Computed values

Task: estimate the ωB97M-V//r2SCAN+rVV10 with a CCSD(T) cluster correction result for the etch step (*N)SiF3 + H2O(g) + H2O(g) → *NH + H2O(g) + SiF3(OH)(g) (H2O breaking the last Si-N back bond, with a second H2O as the proton's relay; once the site has reacted with 2 HF; the site also has a dative bond) on β-Si3N4(0001) with surface densities of 6.0 NH2/nm² and 6.0 NH/nm² (1.50 nm² surface cell) (remark: not checked against measurements; other bonds change too; the reference surface relaxed to a lower form).
Answer: net reaction energy including product desorption, relative to the separated reactants -0.27 eV